Computed values

| Crystal | Case | Functional | Remark | Log10 of the rate of crossing the barrier in s⁻¹ (from the gas at 1 Torr, per free site, 1100 °C) | Log10 of the rate of crossing the barrier in s⁻¹ (from the gas at 1 Torr, per free site, 1350 °C) | Log10 of the rate of crossing the barrier in s⁻¹ (from the gas at 1 Torr, per free site, 1600 °C) | Log10 of the rate constant of crossing the barrier in s⁻¹ (from the adsorbed state, 1100 °C) | Log10 of the rate constant of crossing the barrier in s⁻¹ (from the adsorbed state, 1350 °C) | Log10 of the rate constant of crossing the barrier in s⁻¹ (from the adsorbed state, 1600 °C) |
|---|---|---|---|---|---|---|---|---|---|
| H-covered 4H-SiC(0001) with bilayer steps, apart from the reacting sites | reaction C2H2(g) → C2H2* (addition to dangling bonds; one C atom bonds to each site) at an atom of a step's edge and a top atom bonded to it (bare C and bare Si), 2.62 nm² cell | transition-state theory on ωB97M-V//r2SCAN+rVV10 | r2SCAN+rVV10 missed its lab check on barriers | 4.3 | 4.1 | 4.0 | 11.6 | 11.7 | 11.8 |